Computed values

FS₂Ti₂ (I4/mmm, No. 139) was studied in PBE, where its bulk modulus equals 93 GPa.
Within PBE, O₆Sn₂Ti (P4₂/mnm, No. 136) is found to have a bulk modulus of 184 GPa.
Within r2SCAN, AlMgY (P6̄2m, No. 189) is found to have a bulk modulus of 60 GPa.
AsSb (R3m, No. 160) was studied in r2SCAN, where its bulk modulus equals 37 GPa.
Within r2SCAN, FHg (I4/mmm, No. 139) is found to have a bulk modulus of 46 GPa.
Within r2SCAN, B₂CoNb₂Rh (Pmc2₁, No. 26) is found to have a bulk modulus of 263 GPa.
Within r2SCAN, Ni₂O₈Pt₃ (R3̄m, No. 166) is found to have a bulk modulus of 104 GPa.
Within PBE, TmPt3B (P4mm) is found to have a bulk modulus of 186 GPa.
In₂Sr (P6₃/mmc, No. 194) was studied in r2SCAN, where its bulk modulus equals 39 GPa.
Within r²SCAN+U, CoCrO₄ (Cmmm, No. 65) is found to have a bulk modulus of 251 GPa.
Within r2SCAN, BeC₂GeV₄ (P6̄m2, No. 187) is found to have a bulk modulus of 180 GPa.
Within r2SCAN, Mo4NiH5 (I4/m) is found to have a bulk modulus of 250 GPa.